- gas-phase reaction ZnCl(NHEt) → ZnCl(NH2) + C2H4: transition-state theory on ωB97M(2)//PBE0-D3(BJ) (remark: not checked against measurements) log10 of the high-pressure rate constant in s⁻¹ (200 °C) -17.7, log10 of the high-pressure rate constant in s⁻¹ (300 °C) -12.3, log10 of the high-pressure rate constant in s⁻¹ (400 °C) -8.5
- gas-phase reaction AsH2(SH) → AsH + H2S: transition-state theory on PBE0-D3(BJ) (remark: not checked against measurements; the products need a change of spin) log10 of the high-pressure rate constant in s⁻¹ (200 °C) -8.2, log10 of the high-pressure rate constant in s⁻¹ (300 °C) -4.4, log10 of the high-pressure rate constant in s⁻¹ (400 °C) -1.7
- gas-phase reaction In(OMe)3 → InH(OMe)2 + HCHO: transition-state theory on ωB97M(2)//PBE0-D3(BJ) (remark: not checked against measurements) log10 of the high-pressure rate constant in s⁻¹ (200 °C) -2.8, log10 of the high-pressure rate constant in s⁻¹ (300 °C) 0.0, log10 of the high-pressure rate constant in s⁻¹ (400 °C) 2.0
- gas-phase reaction Sc(nPr)3 → ScH(nPr)2 + propene: transition-state theory on r2SCAN-D4//PBE0-D3(BJ) (remark: not checked against measurements; the saddle lies below the separated products) log10 of the high-pressure rate constant in s⁻¹ (200 °C) 5.3, log10 of the high-pressure rate constant in s⁻¹ (300 °C) 6.7, log10 of the high-pressure rate constant in s⁻¹ (400 °C) 7.7
- gas-phase reaction BiEt3 → BiHEt2 + C2H4: transition-state theory on CCSD(T)//PBE0-D3(BJ) (remark: not checked against measurements) log10 of the high-pressure rate constant in s⁻¹ (200 °C) -10.7, log10 of the high-pressure rate constant in s⁻¹ (300 °C) -6.4, log10 of the high-pressure rate constant in s⁻¹ (400 °C) -3.4
- gas-phase reaction Zr(tBu)Cl3 → ZrHCl3 + Me2C=CH2: transition-state theory on PBE0-D3(BJ) (remark: not checked against measurements; the saddle lies below the separated products) log10 of the high-pressure rate constant in s⁻¹ (200 °C) -0.4, log10 of the high-pressure rate constant in s⁻¹ (300 °C) 2.1, log10 of the high-pressure rate constant in s⁻¹ (400 °C) 3.8
- gas-phase reaction SnH3(NMe2) → SnH2 + HNMe2: transition-state theory on CCSD(T)//PBE0-D3(BJ) (remark: not checked against measurements) log10 of the high-pressure rate constant in s⁻¹ (200 °C) -6.9, log10 of the high-pressure rate constant in s⁻¹ (300 °C) -3.4, log10 of the high-pressure rate constant in s⁻¹ (400 °C) -0.9
- gas-phase reaction BMe2(NHEt) → BHMe2 + HN=CHMe: transition-state theory on PBE0-D3(BJ) (remark: not checked against measurements; the saddle lies below the separated products) log10 of the high-pressure rate constant in s⁻¹ (200 °C) -12.7, log10 of the high-pressure rate constant in s⁻¹ (300 °C) -8.2, log10 of the high-pressure rate constant in s⁻¹ (400 °C) -5.0
- the gas-phase reaction Pb(NEtMe)2 → Pb(NHMe)(NEtMe) + C2H4: transition-state theory on r2SCAN-D4//PBE0-D3(BJ) (remark: not checked against measurements) log10 of the high-pressure rate constant in s⁻¹ (200 °C) -12.6, log10 of the high-pressure rate constant in s⁻¹ (300 °C) -8.1, log10 of the high-pressure rate constant in s⁻¹ (400 °C) -4.8
- gas-phase reaction AlH2(OiPr) → AlH3 + Me2CO: transition-state theory on r2SCAN-D4//PBE0-D3(BJ) (remark: not checked against measurements; the saddle lies below the separated products) log10 of the high-pressure rate constant in s⁻¹ (200 °C) -2.8, log10 of the high-pressure rate constant in s⁻¹ (300 °C) 0.7, log10 of the high-pressure rate constant in s⁻¹ (400 °C) 3.2
- gas-phase reaction GaH2(NiPr2) → GaH + HNiPr2: transition-state theory on r2SCAN-D4//PBE0-D3(BJ) (remark: not checked against measurements) log10 of the high-pressure rate constant in s⁻¹ (200 °C) -11.2, log10 of the high-pressure rate constant in s⁻¹ (300 °C) -6.9, log10 of the high-pressure rate constant in s⁻¹ (400 °C) -3.8
- gas-phase reaction Mg(tBu)2 → MgH(tBu) + Me2C=CH2: transition-state theory on ωB97M-V//PBE0-D3(BJ) (remark: not checked against measurements) log10 of the high-pressure rate constant in s⁻¹ (200 °C) -1.4, log10 of the high-pressure rate constant in s⁻¹ (300 °C) 1.3, log10 of the high-pressure rate constant in s⁻¹ (400 °C) 3.3
- gas-phase reaction GeCl3(NHEt) → GeCl3(NH2) + C2H4: transition-state theory on CCSD(T)//PBE0-D3(BJ) (remark: not checked against measurements) log10 of the high-pressure rate constant in s⁻¹ (200 °C) -19.9, log10 of the high-pressure rate constant in s⁻¹ (300 °C) -14.0, log10 of the high-pressure rate constant in s⁻¹ (400 °C) -9.8
- gas-phase reaction BH2(iBu) → BH + isobutane: transition-state theory on ωB97M-V//PBE0-D3(BJ) (remark: not checked against measurements) log10 of the high-pressure rate constant in s⁻¹ (200 °C) -30.3, log10 of the high-pressure rate constant in s⁻¹ (300 °C) -22.6, log10 of the high-pressure rate constant in s⁻¹ (400 °C) -17.3
- gas-phase reaction Hf(tBu)(NMe2)3 → HfH(NMe2)3 + Me2C=CH2: transition-state theory on r2SCAN-D4//PBE0-D3(BJ) (remark: not checked against measurements) log10 of the high-pressure rate constant in s⁻¹ (200 °C) -1.5, log10 of the high-pressure rate constant in s⁻¹ (300 °C) 1.1, log10 of the high-pressure rate constant in s⁻¹ (400 °C) 2.9
- gas-phase reaction B(tBu)Cl2 → BHCl2 + Me2C=CH2: transition-state theory on ωB97M(2)//PBE0-D3(BJ) (remark: not checked against measurements) log10 of the high-pressure rate constant in s⁻¹ (200 °C) -7.1, log10 of the high-pressure rate constant in s⁻¹ (300 °C) -3.7, log10 of the high-pressure rate constant in s⁻¹ (400 °C) -1.3